Calculated properties

Within HSE06@PBE, the (11-20) surface of CuPt-ordered GaAlAs2 [R3m] (8.1 Å film) is found to have a valence band maximum below the vacuum level of 5.52 eV.
Within DFT-PBE, a (0001)-oriented surface of SnO2 [P3221] (6.3 Å thick film) is found to have a valence band maximum below the vacuum level of 7.78 eV. Measurements on SnO2 (P42/mnm) find an ionisation energy of 7.9 eV.
Within DFT-PBEsol, a (100)-oriented surface of Si9C [Imm2] (3.7 Å thick film) is found to have a valence band maximum below the vacuum level of 5.20 eV.
The (11-20) surface of CdHgSTe [P3m1] (8.7 Å film) was studied in DFT-HSE06, where its valence band maximum below the vacuum level equals 5.98 eV.